O vacancy with added H near the amorphous HfO$_{2}$/amorphous InGaZn$_{4}$O$_{7}$ interface, a-InGaZn$_{4}$O$_{7}$ side of interface 1, d = 0.6 Å / HISS (remark: one site in one model; the defect moves or rebonds away from this site; a lower state of another sort isn't counted; a lower structure may be missing; the passivant doesn't stay bonded at the defect; includes a wider rearrangement of the stack; its depth differs with its charge; not checked against measurements) / binding energy (positive if bound) relative to a free H atom (charge +2 before and after): 0.85 eV
Ge on Si's site with added H near the interface of nitrided SiO2 on the polar faces of 4H-SiC, 3.2 Å into the 4H-SiC from interface 1, the Si face, (0001), of 4H-SiC against nitrided SiO2 / hybrid DFT (HSE06) (remark: one site in one model; not checked against measurements) / binding energy (positive if bound) relative to a free H atom (charge 0 before and after): -0.11 eV / binding energy (positive if bound) relative to a free H atom (Fermi level at the VBM of 4H-SiC): 2.11 eV / binding energy (positive if bound) relative to a free H atom (Fermi level at mid-gap of 4H-SiC): 0.54 eV / binding energy (positive if bound) relative to a free H atom (Fermi level at the CBM of 4H-SiC): 1.18 eV
C_O with added H near the a-HfO$_{2}$/a-InGaZnO$_{4}$ interface, a-InGaZnO$_{4}$ side of interface 1, d = 6.7 Å / DFT (r2SCAN) (remark: one site in one model; includes a wider rearrangement of the stack; the passivant doesn't stay bonded at the defect; not checked against measurements) / binding energy (positive if bound) relative to a free H atom (charge +2 before and after): 2.81 eV
N dangling bond + H, backed by two Si, near the interface of Si$_{3}$N$_{4}$ on polar GaN faces, Si$_{3}$N$_{4}$/GaN interface #2 (N-polar, (000-1)), 4.6 Å on the amorphous Si$_{3}$N$_{4}$ side / HISS (remark: one site in one model; a lower structure may be missing; a form with H as a separate proton is probably lower; not checked against measurements) / binding energy (positive if bound) relative to a free H atom (charge 0 before and after): 4.80 eV
O dangling bond (back-bonded to two Al atoms) with added H near the amorphous Al$_{2}$O$_{3}$/monolayer MoS$_{2}$ interface, a-Al$_{2}$O$_{3}$ side of interface 1, d = 1.3 Å / HSE06+D3(BJ) (remark: one site in one model; a lower structure may be missing; not checked against measurements) / binding energy (positive if bound) relative to a free H atom (charge 0 before and after): 5.11 eV
H-decorated V_P near the interface of In$_{0.5}$Ga$_{0.5}$As grown pseudomorphically on InP(001), 2.3 Å from interface 1 on the InP side / DFT (r2SCAN) (remark: one site in one model; not checked against measurements) / binding energy (positive if bound) relative to a free H atom (charge +2 before and after): 2.92 eV / binding energy (positive if bound) relative to a free H atom (charge +1 before and after): 1.96 eV / binding energy (positive if bound) relative to a free H atom (charge 0 before and after): 2.57 eV / binding energy (positive if bound) relative to a free H atom (charge -1 before and after): 2.10 eV / binding energy (positive if bound) relative to a free H atom (Fermi level at the VBM of In0.5Ga0.5As): 2.22 eV / binding energy (positive if bound) relative to a free H atom (Fermi level at mid-gap of In0.5Ga0.5As): 2.27 eV
O vacancy plus H close to the interface between orthorhombic-phase HfO$_{2}$(100) and amorphous SiO$_{2}$, 0.3 Å from interface 1, on the orthorhombic HfO$_{2}$ side / HISS (remark: one site in one model; includes a wider rearrangement of the stack; not checked against measurements) / binding energy (positive if bound) relative to a free H atom (charge +1 before and after): 3.80 eV / binding energy (positive if bound) relative to a free H atom (charge -1 before and after): 3.21 eV / binding energy (positive if bound) relative to a free H atom (Fermi level at the CBM of orthorhombic HfO2): 2.17 eV
V_N–H complex near the Al$_{2}$O$_{3}$/GaN(0001) interface, depth 6.2 Å in the GaN, N-polar (000-1) face against Al$_{2}$O$_{3}$, interface 2 / hybrid DFT (HSE06) (remark: one site in one model; not checked against measurements) / binding energy (positive if bound) relative to a free H atom (charge +1 before and after): 1.22 eV / binding energy (positive if bound) relative to a free H atom (charge 0 before and after): 2.27 eV / binding energy (positive if bound) relative to a free H atom (Fermi level at the CBM of GaN): 2.16 eV